Calculated properties

[hybrid DFT (HSE06)] Al2B3N5 [#119], (100) in-plane biaxial strain of +2%, no out-of-plane cell relaxation: theoretical min. direct gap = 4.549 eV, energy relative to the unstrained structure = 14.37 meV/atom, average in-plane normal stress (+ tensile, − compressive) = 15.08 GPa
[hybrid DFT (HSE06)] Au2ScZr [#99]: atomic volume = 19.9 Å^3/atom
[rVV10] ScSbSe3 [#11], -1% uniaxial strain parallel to [100]: energy relative to the unstrained structure = 0.571 meV/atom, σ (uniaxial, tension positive) = -0.676 GPa
[MACE-MPA-0 (machine-learned potential)] Zn2BeMgTe4 [#160], ε_biax = -0.8% in the (10-10) plane: atomic volume = 28.9 Å^3/atom